hydroxyl-covered (0001) face of alpha-Al$_{2}$O$_{3}$ bearing 15.3 bridged OH groups per square nanometre, Si atom (in a molecule with no bond to the surface; bonded to 3 O and C) of intact adsorbed SiPh(OMe)3, areal coverage of 0.73 per square nanometer
functional: HSE06 ΔSCF on r²SCAN+rVV10 geometries
remark: not checked against measurements
core-level Si 2p3/2 binding-energy shift (relative to Si bonded to 3 O and C in gaseous SiPh(OMe)3): -0.15 eV

bare In0.5Ga0.5As(110), Si atom (in Cl5Si2; bonded to 2 Cl and Si, and to As of the surface) of reacted Si2Cl6 (split into Cl5Si2 (on As) and Cl (on Ga)), coverage 0.69 per nm²
functional: HSE06 ΔSCF on r²SCAN+rVV10 geometries
remark: not checked against measurements; the alloy is an ordered stand-in; other products may be lower
core-level Si 2p3/2 binding-energy shift (relative to Si bonded to 3 Cl and Si in gaseous Si2Cl6): -2.31 eV

clean ($\bar{1}$11)-oriented monoclinic ZrO$_{2}$ surface, Si atom (bonded to O and 3 C) of intact adsorbed SiMe3(OMe), areal coverage of 0.75 per square nanometer
functional: PBEsol ΔSCF on r²SCAN+rVV10 geometries
remark: not checked against measurements; at best metastable, as a reacted form is lower
core-level Si 2p3/2 binding-energy shift (relative to Si bonded to O and 3 C in gaseous SiMe3(OMe)): 0.30 eV

bare (110)-oriented molybdenum surface, Si atom (bonded to 2 H and 2 N, and to 4 Mo of the surface) of intact adsorbed SiH2(NHtBu)2, areal coverage of 0.65 per square nanometer
functional: PBEsol ΔSCF on r²SCAN+rVV10 geometries
remark: not checked against measurements; at best metastable, as a reacted form is lower
core-level Si 2p3/2 binding-energy shift (relative to Si bonded to 2 H and 2 N in gaseous SiH2(NHtBu)2, after adding the adsorbate-free surface's work function): -0.69 eV

bare (0001)-oriented cobalt surface, Si atom (bonded to 3 Co of the surface) of reacted SiI4 (split into Si (on Co) and 4 × I (on Co)), areal coverage of 1.19 per square nanometer
functional: r²SCAN ΔSCF on r²SCAN+rVV10 geometries
remark: not checked against measurements; other products may be lower
core-level Si 2p3/2 binding-energy shift (relative to Si bonded to 4 I in gaseous SiI4, after adding the adsorbate-free surface's work function): -4.87 eV
initial-state part of the Si 2p3/2 shift (relative to Si bonded to 4 I in gaseous SiI4, after adding the adsorbate-free surface's work function): -2.14 eV
final-state (screening) part of the Si 2p3/2 shift (relative to Si bonded to 4 I in gaseous SiI4, after adding the adsorbate-free surface's work function): -2.73 eV

a-Ta$_{2}$O$_{5}$ (4.7 OH/nm²), Si atom (in ClH2Si; bonded to 2 H and Cl, and to O of the surface) of reacted SiH2Cl2 (split into ClH2Si (on O) and Cl (on Ta)), areal coverage of 0.79 per square nanometer
functional: r²SCAN ΔSCF on r²SCAN+rVV10 geometries
remark: not checked against measurements; one small patch, and a learned potential made the glass; the surface is metastable, as it has a lower form; other products may be lower
core-level Si 2p3/2 binding-energy shift (relative to Si bonded to 2 H and 2 Cl in gaseous SiH2Cl2): -2.14 eV
initial-state part of the Si 2p3/2 shift (relative to Si bonded to 2 H and 2 Cl in gaseous SiH2Cl2): -1.07 eV
final-state (screening) part of the Si 2p3/2 shift (relative to Si bonded to 2 H and 2 Cl in gaseous SiH2Cl2): -1.07 eV

OH-terminated α-cristobalite SiO$_{2}$(101) bearing 4.9 single Si–OH groups per square nanometer, Si atom (in a molecule with no bond to the surface; bonded to 3 O and C) of intact adsorbed Si(nPr)(OMe)3, areal coverage of 0.61 per square nanometer
functional: HSE06 ΔSCF on r²SCAN+rVV10 geometries
remark: not checked against measurements
core-level Si 2p3/2 binding-energy shift (relative to Si bonded to 3 O and C in gaseous Si(nPr)(OMe)3): 0.96 eV

bare (111)-oriented iridium surface, Si atom (in a molecule with no bond to the surface; bonded to 3 Cl and Si; one of 2 alike) of intact adsorbed Si2Cl6, areal coverage of 0.98 per square nanometer
functional: r²SCAN ΔSCF on r²SCAN+rVV10 geometries
remark: not checked against measurements; at best metastable, as a reacted form is lower; a charge-transfer final state, so the main line may lie higher
core-level Si 2p3/2 binding-energy shift (relative to Si bonded to 3 Cl and Si in gaseous Si2Cl6, after adding the adsorbate-free surface's work function): -0.95 eV
final-state (screening) part of the Si 2p3/2 shift (relative to Si bonded to 3 Cl and Si in gaseous Si2Cl6, after adding the adsorbate-free surface's work function): -1.52 eV

bare anatase-phase TiO$_{2}$ (101) substrate, Si atom (in F3Si; bonded to 3 F, and to O of the surface) of reacted SiF4 (split into F3Si (on O and Ti) and F (on Ti)), areal coverage of 0.86 per square nanometer
functional: HSE06 ΔSCF on r²SCAN+rVV10 geometries
remark: not checked against measurements; other products may be lower
core-level Si 2p3/2 binding-energy shift (relative to Si bonded to 4 F in gaseous SiF4): -2.38 eV

fluorinated monoclinic HfO2(-111), with 18.3 F per nm², Si atom (bonded to H and 3 C) of intact adsorbed SiHMe3, coverage 0.76 per nm²
functional: HSE06 ΔSCF on r²SCAN+rVV10 geometries
remark: not checked against measurements; the surface is metastable, as it has a lower form; a bond of the surface opens
core-level Si 2p3/2 binding-energy shift (relative to Si bonded to H and 3 C in gaseous SiHMe3): 0.49 eV

bare (111)-oriented aluminum surface, Si atom (in Cl3Si; bonded to 3 Cl, and to Al of the surface) of the adsorbed product of the step SiCl4 → SiCl3* + Cl*, areal coverage of 0.91 per square nanometer
functional: r²SCAN ΔSCF on r²SCAN+rVV10 geometries
remark: not checked against measurements; the product may have lower forms
core-level Si 2p3/2 binding-energy shift (relative to Si bonded to 4 Cl in gaseous SiCl4, after adding the adsorbate-free surface's work function): -4.59 eV
initial-state part of the Si 2p3/2 shift (relative to Si bonded to 4 Cl in gaseous SiCl4, after adding the adsorbate-free surface's work function): -1.92 eV
final-state (screening) part of the Si 2p3/2 shift (relative to Si bonded to 4 Cl in gaseous SiCl4, after adding the adsorbate-free surface's work function): -2.67 eV

bare Cu(100), Si atom (bonded to 4 H, and to 2 Cu of the surface) of intact adsorbed SiH4, coverage 0.99 per nm²
functional: RPBE ΔSCF on r²SCAN+rVV10 geometries
remark: not checked against measurements; at best metastable, as a reacted form is lower
core-level Si 2p3/2 binding-energy shift (relative to Si bonded to 4 H in gaseous SiH4, after adding the adsorbate-free surface's work function): -2.59 eV